Simulation summary

amorphous In-Ga-Zn-O (In:Ga:Zn = 1:1:4), O atom (bonded to 1 In and 2 Ga; 1.89 Å from the defect) at interstitial H (charge +1; as a hydroxyl; nearest metals Ga at 2.4 Å, Zn at 2.6 Å, In at 2.6 Å, Ga at 3.1 Å and Ga at 3.5 Å) | r²SCAN (remark: such values missed their lab check; a learned potential made the glass) | C_Q (e²qQ/h) of ¹⁷O: 3.70 MHz | asymmetry parameter η of the electric field gradient tensor: 0.69
underdense amorphous InGaZnO4 of density 4.75 g/cm³, O atom (bonded to 1 In, 1 Ga and 2 Zn; 2.73 Å from the defect) at an O vacancy holding one H (charge +1; as H on metal; the missing O was bonded to 1 In, 2 Ga and 1 Zn; nearest metals Ga at 1.9 Å, Ga at 2.2 Å, In at 2.3 Å, Zn at 2.5 Å and Ga at 3.0 Å) | LAK on r2SCAN geometries (remark: such values missed their lab check; a learned potential made the glass) | C_Q (e²qQ/h) of ¹⁷O: -1.93 MHz
amorphous In-Ga-Zn-O (In:Ga:Zn = 1:2:1), O atom (bonded to 1 Ga and 3 Zn; 3.90 Å from the defect) at an O vacancy (charge +2; the missing O was bonded to 1 In and 2 Ga; nearest metals In at 1.8 Å, Ga at 2.1 Å, Ga at 2.9 Å, Zn at 3.2 Å and Ga at 3.3 Å) | r²SCAN (remark: such values missed their lab check; a learned potential made the glass) | C_Q (e²qQ/h) of ¹⁷O: -4.01 MHz | asymmetry parameter η of the electric field gradient tensor: 0.46